Si3N4 in R-3, no. 148
functional: DFT-r2SCAN
density: 3.22 g/cm³
formation energy ΔEcp relative to the most competing phases: 144 meV per atom
cohesive energy: 5.88 eV atom⁻¹
experimental value: Si3N4 (hexagonal): cohesive energy 5.93 eV per atom (atomization energy from thermochemical data at 298 K); Si3N4 (β, P63/m): density 3170 kg/m³

LuOI in P4/nmm, no. 129
functional: DFT-r2SCAN
density: 7.46 g/cm³
formation energy ΔEcp relative to the most competing phases: 8 meV per atom
cohesive energy: 5.72 eV atom⁻¹

NaTi4Ta14Re16Bi4 in P4/mmm
functional: DFT-r2SCAN
density: 15.44 g/cm³
formation energy ΔEcp relative to the most competing phases: 23 meV per atom
cohesive energy: 7.14 eV atom⁻¹
N(EF): 0.21 per eV per atom

Ba2NdSbO6 in R-3, no. 148
functional: DFT-r2SCAN
density: 6.68 g/cm³
formation energy ΔEcp relative to the most competing phases: -89 meV per atom